DFT results

We ran HSE06 hybrid DFT on a C vacancy near the interface of SiO2 on 4H-SiC(1-100) (5.6 Å into the 4H-SiC from interface 1, at a site bonded to 4 Si) (remark: one site in one model; a metastable level; not converged with the cell's size; an unsure charge correction; this method missed its lab check) and found that its transition level below conduction band of 4H-SiC (-2/-3) is 0.76 eV, its transition level above valence band of amorphous SiO2 (-2/-3) is 4.53 eV and its transition level below conduction band of amorphous SiO2 (-2/-3) is 2.94 eV.